Calculated properties

Within r2SCAN+rVV10, amorphous Si44B40Al16 oxynitride with 27% N (remark: a learned potential made the glass) is found to have a density of 2.349 g/cm³, a Young's modulus of 82.615 GPa, a mean coordination of the cations of 3.582, a mean bond length of 1.596 Å and a formation energy of -2.261 eV/atom.
melt-quenched amorphous arsenic-tellurium-sulfur (13 at.% As, 56 at.% Te and 31 at.% S) was studied in r2SCAN+rVV10 (remark: a learned potential made the glass; its conductivities tend to be high), where its Cahill-Pohl minimum thermal conductivity at 300 K equals 0.25 W/(m K), its Cahill-Pohl minimum thermal conductivity at high temperature equals 0.25 W/(m K), its longitudinal speed of sound equals 2.20 km/s and its transverse speed of sound equals 1.16 km/s.
Within r²SCAN, melt-quenched amorphous Al-Ge-Zr-O (cation ratio Al:Ge:Zr = 51:28:21) (remark: a learned potential made the glass) is found to have a static dielectric constant of 10.674.
amorphous nickel-molybdenum-boron (50 at.% Ni, 17 at.% Mo and 33 at.% B) was studied in r²SCAN (remark: a learned potential made the glass), where its density equals 8.29 g/cm³.